Computed values

crystal; method; Al-L bond length in the reactant (L = leaving ligand, bound through As) [Å]; total Wiberg-Mayer bond order to the leaving ligand; reciprocal of the compliance constant of the bond that breaks [N/m]; Σq_Bader over the atoms of the leaving ligand, reactant state [e]; vertical electronic dissociation energy (unrelaxed fragments) [kJ mol⁻¹]
gas-phase reaction AlBr3(AsH3) → AlBr3 + AsH3; PBE0-D3(BJ); 2.572; 0.52; 65; 0.05; 103
gas-phase reaction AlCl3(AsH3) → AlCl3 + AsH3; PBE0-D3(BJ); 2.577; 0.50; 64; 0.06; 106